Calculated properties

Q: What does rev-vdW-DF2 give for Mg in place of one Ni atom 1.7 Å below the ferromagnetic Ni(100) surface?
A: The height of Mg above the clean surface's top atoms is -1.67 Å, the displacement of Mg from the lattice site is 0.02 Å, the distance from Mg to the nearest Ni is 2.49 Å, the Bader charge of Mg is 1.50 e, the change in the slab's magnetic moment is -1.8 μB and the largest displacement of a host atom is 0.11 Å.

Task: estimate the rev-vdW-DF2 result for Mg substituting for one Si atom in the top layer of Si/Ti-terminated TiSi(210) (axis convention b < c < a).
Answer: height of Mg above the clean surface's top atoms 0.73 Å, displacement of Mg from the lattice site 0.73 Å, distance from Mg to the nearest Si 2.66 Å, distance from Mg to the nearest Ti 2.87 Å, Bader charge of Mg 0.64 e and largest displacement of a host atom 0.14 Å